Computed values

tetragonal CaAg6Ge2 (P4/mmm), +1% isotropic strain within the (001) plane by PBEsol → theoretical E_g 0.0 eV
hexagonal VS2 (P6_3/mmc) by rev-vdW-DF2 → volume 16 Å^3/atom
Cs2MgZnAg2S4 (C222) by r²SCAN → volume 27 Å^3/atom
hexagonal BaPtO3 (P6_322) by r²SCAN+D3(BJ) → hole effective mass (harmonic mean over directions) 2.003 m_e